DFT results

Task: estimate the PBEsol result for intermetallic Ta₃NbSn₈ (space group P422).
Answer: formation energy -0.1 eV per atom

Q: What does r²SCAN give for Zr₄Ir₃PtGa₂Al₂ (space group Imm2)?
A: The formation energy is -0.9 eV per atom.

Task: estimate the HSE06 result for CdZn₂S₂Se (space group P6₃mc).
Answer: formation energy -0.9 eV per atom

Task: estimate the vdW-DF-C09 result for intermetallic Ir₄CuAl₅ (space group P4/mmm) (remark: doubtful: it includes the strain energy of another functional's geometry).
Answer: formation energy -0.8 eV per atom

Task: estimate the r²SCAN result for Sb₄SeTe₅ (space group Imm2) (remark: doubtful: it includes the strain energy of another functional's geometry).
Answer: formation energy 0.0 eV per atom

Task: estimate the r²SCAN result for beta-Y2NCl3 (space group C2/m).
Answer: formation energy -2.5 eV per atom

Task: estimate the r²SCAN result for Ag2In (space group Pnma).
Answer: formation energy 0.0 eV per atom

Q: What does r²SCAN give for intermetallic PtAu₁₅ (space group P6̄m2)?
A: The formation energy is 0.0 eV per atom.

Q: What does PBEsol give for Cd₅S₃SeTe (space group Imm2)?
A: The formation energy is -0.6 eV per atom.

Task: estimate the HSE06 result for the zinc molybdenum oxide Zn₂Mo₃O₈ (space group P6₃mc) (remark: doubtful: it includes the strain energy of another functional's geometry).
Answer: formation energy -1.8 eV per atom

Task: estimate the PBEsol result for intermetallic YCo₂Ni₂Sn₆ (space group Fmm2).
Answer: formation energy -0.3 eV per atom

Task: estimate the r2SCAN+rVV10 result for gallium orthoniobate (GaNbO₄) (space group I4₁md).
Answer: formation energy -2.6 eV per atom

Q: What does PBEsol give for intermetallic Sc₄ZrRh (space group C2/m)?
A: The formation energy is -0.3 eV per atom.

Q: What does PET-OMat-S (machine-learned potential) give for intermetallic PdAu₂Sn₂ (space group C2/c)?
A: The formation energy is -0.2 eV per atom.

Task: estimate the PBEsol result for the tantalum titanium iron arsenide TaTi₂Fe₃As₃ (space group Amm2).
Answer: formation energy -0.7 eV per atom

Q: What does MS0 give for Ba2Au5Sb3 (space group P-4m2) (remark: doubtful: it includes the strain energy of another functional's geometry)?
A: The formation energy is -0.5 eV per atom.